Simulation summary

r2SCAN+rVV10 gives C<sub>6</sub>H<sub>2</sub>O<sub>2</sub>Cl<sub>4</sub>·3H<sub>2</sub>O (P-1, triclinic) a calculated lowest direct bandgap of 3.16 eV. r2SCAN+U predicts that Na2CuFeO4 (P2/m) has a magnetic moment of 0.00 Bohr magnetons per atom. r2SCAN+rVV10 gives Tl3TbY2Te6 (C2/m) an electron effective mass along a of 0.41 m_0, a m<sub>e</sub>* along b of 0.41 m_0 and an effective electron mass along c* of 5.2 m_0. r2SCAN predicts that Cs3KCa2F9 (P-3m1) has a ρ × λ (worst axis) of 111 ×10⁻¹⁶ Ω m² and a degree of transport spin polarisation of -100 %. r2SCAN+rVV10 gives the 155Gd Mössbauer spectrum of FrGdZnSe3 (Cmcm) a δ(Gd) relative to the SmPd<sub>3</sub> source of 0.51 mm/s, an electric quadrupole interaction parameter eQV_zz for gadolinium of 2.44 mm/s, an electric field gradient V<sub>zz</sub> at Gd of 5.53 ×10²¹ V/m² and an EFG asymmetry parameter η at the Gd site of 0.30. r2SCAN+rVV10 gives CaBiCuSe<sub>3</sub> (P2<sub>1</sub>/m, monoclinic) an elastic tensor component C<sub>44</sub> of 15.6 GPa, an elastic tensor component C<sub>55</sub> of 22.0 GPa, an elastic tensor component C<sub>66</sub> of 39.5 GPa, an elastic tensor component C<sub>15</sub> of -2.9 GPa, an elastic tensor component C<sub>25</sub> of -1.5 GPa and an elastic tensor component C<sub>35</sub> of -2.8 GPa. r2SCAN predicts that HgSbF<sub>6</sub> (P4<sub>2</sub>/mcm, tetragonal) has a minimum Sb–F interatomic distance of 1.90 Å and a minimum Hg–F interatomic distance of 2.55 Å. r2SCAN predicts that Am<sub>2</sub>ReO<sub>5</sub> (I4/m, tetragonal) has an in-plane (ab) hole effective mass of 11 m_0 and a hole mass parallel to the c-axis of 21 m_0. r2SCAN gives YPdZnGa<sub>2</sub> (I-4m2, tetragonal) a volume-normalised absorption cross-section of a small spherical particle in water over 400–700 nm of 26 μm²/μm³ and a volume-normalised absorption cross-section of a small spherical particle in water over 700–1350 nm of 5.1 μm²/μm³. r2SCAN gives PtCuIn4 (P4/mmm) a calculated E<sub>g</sub> (with SOC) of 0.00 eV. r2SCAN shifted to the HSE06 gap gives Cu<sub>3</sub>(TeO<sub>3</sub>)Cl<sub>3</sub> (P-1, triclinic) a calculated onset energy in excess of the band gap E<sub>g</sub> of 0.01 eV, a direct absorption onset at α = 10 μm⁻¹ of 1.84 eV and an ideal solar conversion efficiency of a 0.5 micron thick PV cell without phonon-assisted absorption of 27.3 %. r2SCAN+rVV10 gives C<sub>16</sub>H<sub>15</sub>NO<sub>4</sub> (P-1, triclinic) an electric field gradient V<sub>zz</sub> at N of -7.64 ×10²¹ V/m², an EFG asymmetry parameter η at the N site of 0.08, a N quadrupolar coupling constant C<sub>Q</sub> (absolute value) of 3.78 MHz and a N NQR frequency ν<sub>NQR</sub> (highest line) of 2.91 MHz.